DFT results

Dy4HgS2 (space group Cmcm), (023) surface by r2SCAN -> work function Φ 3.20 eV